formula; case; method; remark; ⁷¹Ga QCC (C_Q) [MHz]
amorphous InGaZnO4; "Ga atom (bonded to 4 O; to 5 O without the defect; 2.41 Å from the defect) at an O vacancy (charge 0; the missing O was bonded to 2 Ga and 2 Zn; nearest metals Ga at 1.4 Å, Zn at 1.6 Å, Zn at 2.3 Å, Ga at 2.4 Å and Zn at 3.5 Å)"; HSE06 on r2SCAN geometries; "such values missed their lab check; a learned potential made the glass"; 19.5